Computed values

Crystal & Space group & Method & ΔEf [eV atom⁻¹] \\
\hline
Mg2PrNiAu & P4/nmm & PBE & -0.29 \\
Ho9Cr4Pd & P6_3/mmc, no. 194 & PBE & 0.09 \\